Computed values

RPBE run on W substituting for Cu at the Σ5 (310)[001] symmetric tilt grain boundary in θ-CuAl2, boundary loaded with 1.1 solute atoms per nm² (remark: not checked against measurements; may include another fault beside the boundary) finished: E_seg at the most stable site vs. the same site type in bulk CuAl2 (negative if bound) = -0.19 eV
HISS run on interstitial Cl in amorphous In-Zn oxide (In:Zn = 1:3), at a site where it rests at charge -1 as a chloride ion, with Cl bonded to Zn at 2.43 Å, Zn at 2.71 Å, Zn at 2.72 Å, In at 2.79 Å, Fermi level at the conduction band minimum, against ½Cl2 (remark: a learned potential made the glass; not checked against measurements; one site in one model; includes a lasting rearrangement of the glass) finished: formation energy in charge state -1 = -0.75 eV
r2SCAN+rVV10 run on Si40C44H60 model of a-SiC:H at 42 at% H, reaction Si-C + CH3OH → Si-OCH3 + H-C of one molecule with one Si-C bond, at one typical 1.89 Å bond of the attacked SiC4 unit, leaving-group C attached to 2 H and 2 Si, its other bonds at 105°, 107° and 115° to this one (remark: not checked against measurements; the glass is a bond-switching model) finished: energy of the pre-reaction complex relative to the gas-phase molecule and the bare glass = 0.08 eV
LAK on r2SCAN geometries run on amorphous In-Ga-Zn oxide (In:Ga:Zn = 5:1:6), In atom (neighbours O at 2.14, 2.18, 2.19 and 2.21 Å; H at 1.88 Å; nearest metal In at 3.10 Å; 1.88 Å from the defect) at an O vacancy with one H 3.5 Å away (charge 0; as H on metal; the missing O was bonded to 3 In; the metals nearest to the vacant site are In at 2.0 Å, In at 2.3 Å, In at 2.5 Å, In at 2.8 Å and Zn at 3.4 Å) (remark: a learned potential made the glass; it may ionize in a larger cell; this form is never the stable one in HSE06) finished: spin-up minus spin-down s-electron count in the atomic PAW sphere = 0.003 electrons, l = 1 projected spin population in the atom's PAW augmentation sphere = 0.004 electrons, d spin density integrated over the atom's PAW sphere = 0.003 electrons
harmonic transition-state theory on r2SCAN+rVV10//rev-vdW-DF2 run on splitting of adsorbed SiHCl3 into adsorbed SiCl3 and one hydrogen adatom on Si-terminated CoSi2(111) with silicon predeposited at an areal density of 16.1 atoms/nm², A = 1.12 nm² (remark: the same calculation in rev-vdW-DF2 missed its lab check on clean surfaces' barriers; may be too fast, as any rise to the separated fragments isn't counted) finished: log10 k_fwd (s⁻¹) at 200 °C = 6.6, log10 k_fwd (s⁻¹) at 300 °C = 7.6, log10 k_fwd (s⁻¹) at 400 °C = 8.3, log₁₀ of the surface reaction probability per collision from the gas phase at 300 °C = -5.5
r2SCAN meta-GGA run on silicon monovacancy near the interface of Si4O5N2 with the (001) face of silicon, 3.4 Å into the Si from interface 1, at a site bonded to 4 Si (remark: one site in one model; one charge is only metastable; the defect moves or rebonds away from this site; a nearby site is lower; a lower state of another sort isn't counted; not converged with the cell's size; the same calculation in HSE06 missed its lab check) finished: -2/-3 CTL with respect to the VBM of Si = 1.14 eV
HSE06 hybrid DFT run on regular Al–O bond near the Al2SiO5/GaN(0001) interface, 1.4 Å into the amorphous Al2SiO5 from interface 1, the Ga face, (0001), of GaN against Al2SiO5, total charge 0, reaction: among the atoms of Al-O + HF, a step that breaks O-H, O-Al, O-Al, Al-F, Al-O and Al-F and forms O-H, Al-O, Al-F and Al-O (remark: one path at one site in one model; a more direct path may be much lower; an end point may not be fully relaxed; more than one step, with one saddle converged; not checked against measurements) finished: ETS relative to neutral site + HF(g) = 1.58 eV
r2SCAN+rVV10 with HSE06 band edges run on rhombohedral Bi2Se3 (R-3m), interstitial Pd (remark: a lower state may be missing; a further charge may be stable; a charge may not be stable; this method missed its lab check) finished: upper limit of the stable charge-state range = 2 e
PBEsol on r2SCAN+rVV10 geometries run on freestanding anatase-phase (I41/amd) TiO2 nanosheet with (101) faces and 6 cation layers, 2x1 cell, bare film, Be-doped at 1 Ti sites with 1 O vacancy, cell area 39 Å², dopants in the 2nd cation layer (remark: the same calculation in r2SCAN+rVV10 missed its lab check) finished: energy change on moving Be from the film's middle to the site, negative if favorable = -0.170 eV per Be
PBEsol on HSE06 geometries run on argutite (germania), osmium dopant on a germanium site (Os_Ge), charge 0, spin 1, about D2h symmetry, nucleus: Ge with 6 O at 1.88 to 1.91 Å, 3.44 Å from the atom with the most spin, mean of 4 alike finished: ⁷³Ge quadrupolar coupling constant = 14.2 MHz, net unpaired spin inside the atomic Voronoi polyhedron = 0.000 electrons
r2SCAN meta-GGA run on tetragonal ordered In0.5Al0.5P (P-4m2), rhodium dopant on an aluminum site (Rh_Al) (remark: the spin is unsure; a lower state may be missing) finished: unpaired electron number in the q = +1 state = 1, local magnetic moment on the Rh atom in charge state +1, within its PAW sphere = 0.36 Bohr magnetons
LAK on r2SCAN geometries run on amorphous In-Ga-O with In:Ga = 1:2, Ga atom (bonded to 4 O at 1.82 to 1.87 Å), undefected host, quenched structure no. 6 (remark: such values missed their lab check; a learned potential made the glass) finished: ⁷¹Ga quadrupolar coupling constant C_Q = -19.2 MHz
r2SCAN+rVV10 run on La-substituted Pbca ZrO2 (antipolar orthorhombic), La/(all cations) = 6.25%, compensating O vacancy site fraction = 1.56%, in-plane lattice fixed to the polar phase's (111) plane at +1% biaxial strain, most stable orientation of this phase, one Zr30La2O63 special quasirandom structure finished: mean Bader charge on La atoms = 2.14 e, mean Bader charge on Zr atoms = 2.69 e, mean Bader charge on O atoms = -1.35 e
rev-vdW-DF2 run on α-cristobalite SiO2(101) with 4.9 single silanols per nm², band of the Si-O stretch of OH bonded to Si (mixed with the bend of OH bonded to Si; motion of the slab's own bonds; 5 modes per cell) at the reacting site before the step O-H* + Hf(OEt)4 → O-Hf(OEt)3* + EtOH, 1.6 nm² cell (remark: not checked against measurements) finished: IIR per cell (E ⊥ surface) = 320 km/mol
HSE06 on r2SCAN geometries run on cubic gallium(III) phosphide (F-43m), Cu_i at the P-terminated core of the 30° Shockley partial, Burgers vector 1/6⟨112⟩, line along ⟨110⟩, glide plane (111), core structure: glide set, with its core atoms paired along the line, one defect per 15.4 Å of line (remark: the same calculation in r2SCAN missed its lab check in Si; includes the potential of a charged line, which depends on the cell) finished: Eb to the dislocation (Eb > 0 attractive), EF at midgap, q_core = -1, q_bulk = +1 = 1.39 eV, defect–dislocation interaction energy at defect charge q = +1, with attraction counted as positive = 0.03 eV, defect–dislocation interaction energy at defect charge q = -1, with attraction counted as positive = 3.29 eV
r2SCAN+rVV10 run on an O vacancy near the interface of SiO2 on the polar faces of GaN, 1.2 Å into the amorphous SiO2 from interface 1, the Ga face, (0001), of GaN against SiO2, total charge 0, reaction: the O vacancy + H2 → 2 H on its cations (remark: one path at one site in one model; not checked against measurements) finished: reaction energy (negative = exothermic) = -0.84 eV
r2SCAN meta-GGA run on tetragonal dititanium nitride (P42/mnm), argon in an interstitial position (Ar_i), another low-energy site, Ar with 8 Ti and 4 N neighbors, 1.93 Å from the nearest ideal Ti lattice position (remark: rough, from a coarse k-mesh) finished: Ω_rel = 12.9 Å3
DD-RSH-CAM run on cubic ordered Mg0.125Zn0.875Se (F-43m), rhenium dopant on a magnesium site (Re_Mg), alloy with ordered site occupancies finished: lowest stable charge state q = 0.00 e
HSE06 on r2SCAN geometries run on amorphous 2:1:2 indium-gallium-zinc oxide, Ga atom (bonded to 4 O; 3.29 Å from the defect) at an O vacancy (charge +2; the missing O was bonded to 1 In, 1 Ga and 1 Zn; nearest metals Ga at 1.9 Å, Zn at 2.0 Å, In at 2.6 Å, Ga at 3.3 Å and Ga at 3.3 Å) (remark: such values missed their lab check; a learned potential made the glass; includes a lasting rearrangement of the glass) finished: ⁷¹Ga quadrupolar coupling constant C_Q = 17.8 MHz
RPBE//r2SCAN+rVV10 run on hexacoordinate site on the (100) face of ScF3, ligand transfer F* + AlCl(CH3)2 → CH3* + AlFCl(CH3), which hands CH3 to a top Sc atom (originally bonded to 6 F), cell area 1.62 nm² (remark: r2SCAN+rVV10 missed its lab check on barriers; a higher saddle may lie on the way) finished: reaction barrier with respect to the path's starting point = 0.59 eV, TS energy relative to separated reactants = -0.29 eV, transition-state energy relative to the adsorbed products = 0.39 eV
r2SCAN meta-GGA run on IrAl3 (P63/mmc), Na3As-type structure, in tension along [2-1-10], other stresses relaxed finished: length of the most stretched Ir–Al bond at 0% tensile strain = 2.793 Å, length of the most stretched Ir–Al bond at 1% tensile strain = 2.814 Å, length of the most stretched Ir–Al bond at 2.5% tensile strain = 2.845 Å
r2SCAN meta-GGA run on orthorhombic hafnium disilicide (Cmcm), C49-type, c < a < b, uniaxial tensile stress along [010], other stress components zero finished: [100] lateral strain at a longitudinal tensile strain of 30% = -8.1 %
RPBE//rev-vdW-DF2 run on dissociation of adsorbed Si2H6 into adsorbed SiH3SiH2 and H on the O-covered, Si-terminated Mo3Si(110) surface (17.0 O nm⁻²), A = 1.35 nm² (remark: the layer has a lower arrangement that the search missed; the barrier may be too high, as the path starts above the reactants' lowest state; the surface itself rearranges; counts from the reactant's rearranged layer; the top may be too high, as its layer is in a higher form than the reactant's; the search may have missed a lower arrangement of the layer; may include a further rebuilding of the surface; it binds differently on the clean surface) finished: transition-state destabilization relative to the clean surface, both energies referenced to the gas (positive = less stable) = 5.33 eV
optB88-vdW//rev-vdW-DF2 run on elementary step HCO* → CO* + H* on the Si-terminated (210) surface of HfSi (cell with b < c < a) (remark: not checked against measurements) finished: ΔE of reaction with adsorbates at infinite separation = 0.22 eV